Formula, Symmetry, Functional, Remark, Result, observed
BiTl3Se3, "R3m, No. 160", HSE06 hybrid DFT, -, computed Eg^dir 1.33 eV, -
FeRu2O6, P42/mnm, r2SCAN meta-GGA, -, magnetization M 0.00 μB per atom, -
Ga2Ni3Tb3, "Cmcm, No. 63", GGA-PBE, 4f moments left out, magnetization M 0.00 μB per atom, -
γ-GeTe, "Pnma, No. 62", HSEsol, -, computed Eg^dir 0.49 eV; theoretical density 6.36 g/cc; energy above the convex hull of competing phases 31 meV per atom, "GeTe (rhombohedral, R3m): density 6.19 g/cm³"
Tl2Pd6B, "Fm-3m, No. 225", GGA-PBE, -, computed band gap 0.00 eV, -
NiFeO5As, "P-1, No. 2", r²SCAN+U, -, theoretical density 5.12 g/cc; energy above the convex hull of competing phases -12 meV per atom, -
TiCuKSe3, "Cmc2_1, No. 36", HSE06 hybrid DFT, -, computed band gap 1.23 eV, -
Tc3Nb3Rb2Te6, "Pm, No. 6", r2SCAN meta-GGA, -, formation energy from the elements -0.72 eV per atom, -
Al3Pd2FeY3, "P-62m, No. 189", r2SCAN meta-GGA, -, maximum local magnetic moment 2.52 μB; net magnetization 0.00 T; absolute spin polarisation at the Fermi level 0.0 %; energy gain of the FM state over the most stable alternative spin configuration -36.1 meV per magnetic atom, -
K3HS, "P2_1/m, No. 11", DD-RSH-CAM, -, computed band gap 4.78 eV, -
Ti3Mg16Si5O32, "Pm, No. 6", r²SCANh, -, volume 10.6 Å^3/atom, -
BaMoO6Se, "P2_1/c, No. 14", r²SCAN+rVV10, -, theoretical density 5.18 g/cc; energy above the convex hull of competing phases -13 meV per atom; cohesive energy 5.26 eV per atom, -